Relaxed structures from a DFT study of these cases:
- an O vacancy with added NH near the interface of amorphous HfO2 on amorphous Al2O3
- an O vacancy near the interface of amorphous HfO2 on amorphous Al2O3

They can include metastable forms and reference structures, such as a clean host or a free molecule. Learned potentials proposed many of the starting structures, and made any amorphous part.

A periodic cell (Al52HHf40NO157, charge -1, net moment 1 μB), relaxed in HSE06:
251
Lattice="11 0 0 0 11 0 0 0 23.3476" pbc="T T T"
Al 3.323 7.158 0.011
O 0.755 4.522 0.149
Hf 0.058 6.568 0.215
Hf 1.188 9.504 0.357
O 2.395 0.182 0.541
Hf 4.697 2.31 0.456
O 9.668 3.084 0.506
O 3.771 5.451 0.523
O 7.173 7.277 0.613
Hf 8.172 1.839 0.773
Hf 4.529 9.988 0.945
Hf 8.095 8.96 1.025
O 10.099 8.272 1.128
O 1.752 7.601 1.163
O 4.431 7.821 1.328
O 8.608 0 1.474
O 7.457 4.99 1.575
O 0.988 1.959 1.688
O 6.34 9.832 1.747
Hf 5.335 5.831 1.893
O 4.392 1.175 2.02
O 5.058 3.774 1.989
O 10.194 5.69 2.02
Hf 0.068 3.798 2.156
O 0.901 9.822 2.382
O 7.051 1.758 2.624
O 3.442 9.955 2.603
Hf 2.353 0.744 2.765
O 1.62 4.432 3.073
Hf 2.884 8.04 3.071
O 8.448 9.015 3.135
Hf 10.648 8.295 3.155
Hf 8.411 5.282 3.306
O 3.881 6.314 3.338
Hf 7.413 10.881 3.327
O 9.537 3.514 3.531
O 6.603 6.49 3.489
Hf 5.283 2.661 3.707
O 1.197 7.177 3.74
O 3.461 1.87 4.15
O 9.393 6.961 4.226
O 7.097 4.004 4.327
O 1.238 0.889 4.441
O 8.934 0.584 4.505
O 4.492 4.271 4.649
Hf 2.562 5.219 4.627
Hf 7.428 7.959 4.75
O 6.355 9.79 4.701
O 3.219 8.661 4.92
O 10.756 9.16 4.973
Hf 8.354 2.54 5.076
O 6.425 1.665 5.247
Hf 10.748 0.125 5.481
O 1.874 3.574 5.598
Hf 5.65 5.595 5.73
O 7.667 6.1 5.829
O 5.709 7.644 5.859
O 4.189 0.358 6.108
Hf 2.615 1.687 6.124
O 1.288 6.084 6.12
Hf 10.491 7.224 6.133
Hf 4.612 9.362 6.06
O 10.226 2.085 6.216
O 10.011 5.143 6.176
O 8.54 8.66 6.233
O 3.747 5.977 6.444
O 1.395 0.074 6.821
O 8.065 3.219 6.933
O 4.3 2.916 7.124
Hf 0.619 4.203 7.054
Hf 5.61 1.358 7.319
O 0.881 8.223 7.393
O 9.884 10.659 7.398
Hf 8.353 5.145 7.503
O 6.188 5.032 7.599
Hf 7.901 9.91 7.599
O 7.707 0.904 7.685
Hf 2.558 6.974 7.747
O 5.866 10.191 7.699
O 1.562 2.494 7.842
O 9.513 6.972 7.886
O 3.661 8.76 7.881
Hf 9.44 1.841 8.127
O 10.03 3.841 8.412
Hf 0.654 9.992 8.371
O 1.421 5.391 8.51
O 3.836 0.844 8.61
Hf 4.79 4.121 8.819
O 5.929 2.46 9.114
O 4.036 6.035 9.228
O 10.972 0.849 9.343
O 8.365 9.316 9.381
Hf 4.293 10.054 9.486
Hf 2.224 1.712 9.613
O 8.331 5.507 9.574
O 2.11 10.388 9.738
O 2.994 3.641 9.836
Hf 9.419 7.438 9.852
O 5.734 8.521 10.022
O 10.942 8.819 9.972
O 2.188 7.343 10.1
O 8.971 2.252 10.178
O 5.886 0.055 10.476
Hf 9.522 4.175 10.479
Hf 1.866 5.31 10.476
O 0.518 3.705 10.706
Hf 4.428 7.235 10.827
O 10.625 6.118 10.861
O 5.463 4.156 10.954
Hf 5.576 2.071 11.126
Hf 7.207 9.659 11.09
O 3.712 1.405 11.175
O 3.603 9.047 11.237
Hf 10.253 0.835 11.301
O 8.183 7.762 11.373
Hf 1.491 8.966 11.419
O 1.329 1.454 11.498
O 8.43 0.126 11.925
O 3.281 5.821 12.045
H 8.229 5.232 12.181
O 5.87 6.564 12.178
O 10.945 10.186 12.209
Al 0.815 3.082 12.357
N 9.035 4.678 12.496
Al 5.19 4.926 12.633
Al 2.764 1.156 12.69
O 0.962 7.385 12.69
O 6.642 1.794 12.789
O 10.377 2.148 12.833
Al 10.428 6.136 12.753
O 0.802 4.85 13.022
Al 7.351 7.365 12.95
O 6.786 9.113 12.983
O 2.15 10.381 13.124
O 2.211 2.81 13.408
Al 2.371 6.584 13.5
O 4.233 0.551 13.602
Al 8.118 0.921 13.575
O 8.968 6.955 13.742
O 6.573 4.393 13.85
O 3.426 8.011 13.902
Al 0.351 10.474 13.989
Al 8.285 4.114 14.116
Al 5.606 1.425 14.209
Al 3.535 9.916 14.23
O 4.511 5.556 14.334
O 9.574 0.11 14.434
O 8.532 2.438 14.504
O 6.857 0.235 14.698
Al 1.57 4.038 14.684
O 6.62 7.361 14.74
Al 6.739 9.446 14.751
O 0.868 1.025 14.877
Al 10.263 1.967 14.906
Al 4.772 7.321 14.888
O 0.438 9.112 14.995
O 2.045 5.765 15.066
O 10.84 3.758 15.225
Al 5.44 4.341 15.218
O 5.012 9.335 15.245
O 5.285 2.568 15.563
Al 8.38 7.219 15.578
O 8.465 5.04 15.708
O 8.237 9.082 15.664
O 3.119 10.804 15.756
Al 2.177 1.276 16.031
O 2.387 3.117 15.996
O 10.045 6.929 16.239
Al 9.213 10.548 16.228
Al 10.297 5.087 16.405
Al 0.114 8.336 16.459
O 9.895 1.352 16.553
O 4.239 7.076 16.564
Al 2.377 6.184 16.815
O 5.846 4.831 16.895
Al 4.327 10.189 16.961
O 1.642 7.779 17.23
Al 5.607 2.226 17.321
O 0.814 5.333 17.307
O 7.427 6.909 17.35
Al 7.647 4.829 17.355
O 10.386 9.743 17.395
O 8.019 0.089 17.547
O 7.284 2.878 17.5
O 5.382 0.526 17.596
Al 8.631 1.756 17.617
Al 5.653 7.421 17.611
O 2.53 1.486 17.738
Al 2.523 3.32 17.785
O 5.558 9.143 17.792
O 9.591 4.424 17.956
O 3.211 5.056 17.952
O 2.976 9.998 18.186
O 4.455 3.06 18.466
Al 4.922 4.883 18.477
Al 6.727 10.332 18.499
Al 2.1 8.608 18.688
O 1.157 3.454 18.967
Al 0.19 4.97 18.998
O 7.609 5.141 19.141
O 5.324 6.542 19.088
Al 10.655 10.362 19.069
Al 2.697 0.452 19.231
O 9.215 2.08 19.218
Al 7.981 7.018 19.209
O 7.556 8.914 19.35
O 0.862 0.565 19.513
O 9.674 6.969 19.509
Al 8.799 3.861 19.613
O 0.617 8.972 19.573
O 1.091 6.231 19.939
O 3.015 7.913 19.985
O 6.699 0.407 20.081
Al 0.981 2.214 20.197
O 2.739 1.934 20.299
O 5.311 4.442 20.286
O 9.452 10.75 20.309
Al 3.945 3.182 20.397
Al 10.987 7.559 20.417
Al 8.254 1.266 20.505
O 3.796 10.616 20.515
O 10.256 4.258 20.559
O 7.798 3.02 20.847
Al 2.669 6.29 20.769
Al 5.749 6.119 20.923
O 7.234 7.079 20.934
O 2.952 4.513 21.125
Al 7.245 8.819 21.083
Al 3.99 8.872 21.145
Al 5.283 0.309 21.246
O 5.055 2.253 21.433
Al 6.367 3.51 21.628
O 5.661 9.399 21.562
O 4.336 6.965 21.695
O 0.48 2.403 21.91
Al 9.578 10.617 22.049
O 0.09 8.083 22.135
O 8.519 1.009 22.281
Al 10.384 3.877 22.343
O 6.447 5.132 22.348
O 1.95 6.349 22.424
O 8.39 9.332 22.369
O 9.451 5.55 22.735
O 3.129 8.972 22.789
Al 2.51 4.572 22.899
O 0.077 10.933 22.871
O 5.154 0.423 23.031
O 2.828 2.816 23.248
Al 1.353 1.576 23.295
O 6.619 2.75 23.299
Al 7.782 5.744 23.324

A periodic cell (Al52HHf40NO157, charge -2), relaxed in HSE06:
251
Lattice="11 0 0 0 11 0 0 0 23.3476" pbc="T T T"
Al 7.747 5.727 0.011
Al 3.289 7.149 0.05
O 0.726 4.508 0.163
Hf 0.014 6.556 0.243
Hf 4.673 2.251 0.437
Hf 1.145 9.503 0.37
O 2.355 0.174 0.529
O 9.636 3.076 0.522
O 3.726 5.437 0.543
O 7.149 7.277 0.605
Hf 8.139 1.821 0.745
Hf 8.048 8.977 1.02
Hf 4.487 9.973 0.999
O 10.04 8.257 1.126
O 1.681 7.597 1.226
O 4.393 7.793 1.369
O 8.576 10.994 1.435
O 7.409 4.989 1.609
O 0.963 1.961 1.683
O 6.304 9.827 1.762
Hf 5.289 5.781 1.914
O 4.363 1.083 1.995
O 5.011 3.713 1.958
O 10.16 5.643 2.013
Hf 0.038 3.787 2.178
O 0.801 9.896 2.356
O 6.991 1.743 2.517
O 3.343 9.901 2.633
Hf 2.314 0.727 2.756
O 1.586 4.422 3.124
Hf 2.824 7.987 3.15
O 8.421 9.061 3.131
Hf 10.566 8.38 3.153
Hf 8.396 5.283 3.364
O 3.813 6.264 3.355
Hf 7.36 10.914 3.367
O 6.529 6.439 3.505
O 9.52 3.511 3.566
Hf 5.309 2.604 3.674
O 1.08 7.251 3.873
O 3.466 1.849 4.122
O 9.37 7 4.132
O 7.047 3.929 4.322
O 8.989 0.558 4.415
O 1.257 0.862 4.439
O 4.521 4.24 4.58
O 6.278 9.716 4.621
Hf 2.622 5.059 4.672
Hf 7.451 7.953 4.718
O 3.255 8.552 4.983
O 10.718 9.16 5.013
O 6.521 1.482 5.061
Hf 8.396 2.483 5.069
Hf 10.751 0.133 5.504
Hf 5.797 5.524 5.607
O 7.821 5.983 5.616
O 1.84 3.512 5.652
O 5.731 7.528 5.848
O 4.199 0.283 6.113
Hf 2.652 1.638 6.104
Hf 10.838 7.251 6.084
Hf 4.686 9.318 6.059
O 10.215 1.997 6.219
O 10.286 5.235 6.156
O 1.589 6.095 6.216
O 8.378 8.689 6.239
O 3.94 5.561 6.721
O 1.421 0.108 6.822
O 8.166 3.284 6.849
O 4.376 2.808 6.87
Hf 0.784 4.259 7.264
Hf 5.654 1.292 7.363
Hf 8.575 5.211 7.407
O 1.08 8.245 7.401
O 9.943 10.544 7.362
O 6.424 5.031 7.468
O 7.768 0.941 7.601
Hf 7.977 9.942 7.639
O 5.943 10.175 7.658
O 9.674 7.07 7.811
O 1.749 2.531 7.933
Hf 2.754 6.942 7.886
O 3.791 8.752 7.909
Hf 9.451 1.966 8.168
O 10.101 3.883 8.345
Hf 4.769 4.236 8.332
Hf 0.693 10.019 8.378
O 4.035 0.911 8.687
O 1.575 5.427 8.714
O 6.081 2.658 8.916
O 4.337 6.084 9.199
O 10.832 0.852 9.334
O 8.298 5.666 9.445
O 8.421 9.366 9.443
Hf 4.322 10.086 9.512
O 2.158 10.467 9.701
Hf 2.34 1.931 9.791
Hf 9.419 7.482 9.823
O 3.81 3.328 9.892
O 0.025 8.799 9.935
O 2.371 7.421 10
O 5.769 8.582 10.057
O 8.849 2.331 10.187
O 5.952 0.148 10.39
O 1.264 3.68 10.646
Hf 8.104 4.144 10.729
Hf 1.519 5.701 10.848
Hf 4.462 7.247 10.819
Hf 5.38 2.151 10.872
O 10.548 6.281 11
Hf 7.203 9.692 11.102
O 6.171 4.117 11.154
Hf 10.194 0.88 11.288
O 3.663 1.218 11.311
O 3.664 9.11 11.267
O 8.174 7.796 11.374
Hf 1.562 9.085 11.399
O 1.26 1.399 11.523
O 8.38 0.184 11.93
O 3.345 5.791 12.013
O 5.861 6.549 12.194
O 10.897 10.196 12.175
Al 0.789 3.13 12.259
O 1.398 7.374 12.447
N 8.79 4.614 12.482
O 6.427 1.791 12.689
H 4.442 3.413 12.692
Al 5.253 4.883 12.65
Al 10.051 5.884 12.713
Al 2.637 1.142 12.778
O 10.358 2.196 12.817
O 0.629 4.888 12.891
Al 7.341 7.345 12.926
O 6.769 9.114 12.995
O 2.098 10.349 13.155
O 2.099 2.845 13.42
Al 7.987 0.976 13.513
Al 2.61 6.585 13.538
O 4.061 0.634 13.792
O 8.921 6.922 13.768
O 6.431 4.382 13.985
O 3.486 8.077 13.985
Al 0.257 10.456 13.954
Al 8.143 4.131 14.116
Al 5.513 1.478 14.177
Al 3.48 9.931 14.297
O 9.496 0.135 14.394
O 4.407 5.644 14.357
O 8.434 2.45 14.453
O 6.775 0.29 14.666
Al 1.478 4.023 14.68
Al 6.714 9.503 14.741
O 0.813 1.001 14.848
Al 10.189 1.98 14.813
O 6.6 7.366 14.755
O 0.321 9.069 14.935
O 1.97 5.754 15.025
Al 4.799 7.391 14.966
O 10.757 3.787 15.193
Al 5.277 4.394 15.287
O 5.018 9.396 15.323
O 5.154 2.607 15.565
Al 8.313 7.236 15.589
O 8.39 5.042 15.723
O 8.193 9.11 15.664
O 2.98 10.7 15.841
Al 2.101 1.234 16.037
O 2.287 3.094 16
Al 9.174 10.585 16.192
O 9.963 6.942 16.273
Al 10.211 5.09 16.396
Al 0.049 8.343 16.435
O 9.827 1.392 16.493
O 4.21 7.114 16.61
Al 2.28 6.173 16.793
O 5.764 4.849 16.934
Al 4.276 10.179 17.004
O 1.583 7.785 17.213
Al 5.529 2.231 17.306
O 0.731 5.344 17.298
Al 7.57 4.818 17.356
O 7.358 6.921 17.377
O 10.358 9.779 17.362
O 7.979 0.102 17.53
O 7.21 2.88 17.476
O 5.33 0.532 17.588
Al 8.578 1.777 17.584
O 2.472 1.469 17.745
Al 5.598 7.435 17.68
Al 2.454 3.301 17.781
O 3.142 5.045 17.905
O 5.498 9.152 17.885
O 9.528 4.407 17.953
O 2.931 9.983 18.245
O 4.383 3.06 18.476
Al 4.836 4.884 18.498
Al 6.709 10.331 18.502
Al 2.04 8.59 18.694
O 1.093 3.463 18.961
Al 0.117 4.987 19
O 7.554 5.133 19.14
O 5.23 6.53 19.128
Al 10.602 10.362 19.052
O 9.165 2.074 19.191
Al 7.963 7 19.204
Al 2.634 0.446 19.256
O 7.576 8.909 19.336
O 0.8 0.565 19.52
O 9.66 6.889 19.502
Al 8.747 3.851 19.607
O 0.539 8.952 19.555
O 1.058 6.215 19.953
O 2.941 7.914 20.018
O 6.655 0.392 20.07
Al 0.913 2.224 20.195
O 2.67 1.939 20.303
O 5.255 4.428 20.303
O 9.403 10.745 20.29
Al 3.888 3.169 20.413
Al 10.945 7.538 20.426
Al 8.21 1.257 20.48
O 10.202 4.231 20.567
O 3.719 10.62 20.56
O 7.729 3.002 20.812
Al 2.625 6.29 20.805
Al 5.707 6.112 20.938
O 7.193 7.073 20.908
O 2.902 4.509 21.141
Al 7.215 8.811 21.061
Al 5.24 0.28 21.241
Al 3.934 8.868 21.164
O 5.002 2.227 21.434
O 5.62 9.376 21.5
Al 6.318 3.501 21.621
O 4.29 6.952 21.716
O 0.439 2.4 21.919
Al 9.538 10.612 22.032
O 0.044 8.06 22.138
O 8.492 1.013 22.247
O 6.425 5.125 22.347
Al 10.346 3.871 22.36
O 8.344 9.333 22.354
O 1.912 6.35 22.461
O 9.412 5.534 22.745
O 3.097 8.951 22.825
O 0.043 10.913 22.845
Al 2.474 4.559 22.918
O 5.134 0.365 23.026
O 2.806 2.799 23.248
Al 1.324 1.573 23.292
O 6.578 2.736 23.269
